[OFR2] Hf2Zr2N3 [No. 12] (remark: doubtful: it includes the strain energy of another functional's geometry): formation energy from the elements = -1.8 eV per atom
[r²SCAN] Ba3Hf3As2P4 [No. 2]: formation energy from the elements = -1.3 eV per atom
[r²SCAN] Ba2ZnSn [No. 11]: formation energy from the elements = -0.5 eV per atom
[LDA] BeHg4Te5 [No. 82] (remark: doubtful: it includes the strain energy of another functional's geometry): formation energy from the elements = -0.2 eV per atom
[r²SCAN+D4] SrPO3F [P21/c]: formation energy from the elements = -3.1 eV per atom
[PET-OMAD-S (machine-learned potential)] Ba3SiI2 [No. 70]: formation energy from the elements = -1.2 eV per atom
[HSE06] LaYMn2Al6 [Fm-3m] (remark: doubtful: it includes the strain energy of another functional's geometry): formation energy from the elements = 0.0 eV per atom
[TPSS] PtPdSe3S [No. 8] (remark: doubtful: it includes the strain energy of another functional's geometry): formation energy from the elements = -0.2 eV per atom
[r²SCAN] Sr4Ag [I4/m]: formation energy from the elements = -0.1 eV per atom
[PET-OMat-S (machine-learned potential)] Ca8Zn3CdSi4 [No. 221]: formation energy from the elements = -0.3 eV per atom
[r²SCAN] RbCl2F [No. 8]: formation energy from the elements = -1.5 eV per atom
[HSE06] LaBiFe2O6 [R32] (remark: doubtful: it includes the strain energy of another functional's geometry): formation energy from the elements = -2.0 eV per atom